Simulation summary

| crystal | symmetry | system | experiment | theory | remark | result |
|---|---|---|---|---|---|---|
| LuScMn2Ru2Si2Ge2 | C222 | 1 + 1 superlattice | - | r2SCAN | - | volume per atom 16 Å3/atom |
| ZnHgAs2P2 | C2, #5 | 1/1 superlattice | - | PET-OMAD-S (machine-learned potential) | - | elastic Debye temperature θD 236.4 K |
| Mn2FeIr2CoAlGa | P-4m2, #115 | 2/2 superlattice | - | HSE06 | - | largest atomic spin magnetic moment 4.005 μ_B |
| Cr4In | I4/m | - | - | LDA | not the ground state; doubtful | formation energy from the elements 0.3 eV/atom |
| Y2Ni2Cu2ZnCd | Pm, #6 | 1/1 superlattice | - | r2SCAN | - | mean interatomic distance between zinc and its 6 nearest neighbouring atoms 2.477 Å; mean interatomic distance between cadmium and its 6 nearest neighbouring atoms 2.609 Å |
| MgAgP | P4/nmm, #129 | - | - | LDA | doubtful: it includes the strain energy of another functional's geometry | formation energy from the elements -0.3 eV/atom |
| Co3Ru3Al5Ge | Cmmm, #65 | 2/2 superlattice | - | r2SCAN | doubtful: it includes the strain energy of another functional's geometry | formation energy from the elements -0.6 eV/atom |
| Ag2AlGaO4 | R-3m | 1 + 1 superlattice | - | B3PW91 | - | calculated band-gap energy 2.8 eV |
| D022 TaAl3 | - | - | band gap 0 eV (metallic, no gap) | LDA | - | calculated band-gap energy 0.0 eV |
| Ag2ZnCdInGa | Pm, #6 | 2/2 superlattice | - | HSE06 | - | calculated band-gap energy 0.0 eV |
| HfVTe4 | P-3m1, #164 | 2/2 superlattice | - | r²SCAN+D3(BJ) | - | C44 9.18 GPa; largest atomic spin magnetic moment 1.770 μ_B |
| Ti2Cu3Ag3 | Pmm2, #25 | 1/1 superlattice | - | EAM (force field) | - | elastic Debye temperature θD 271.2 K |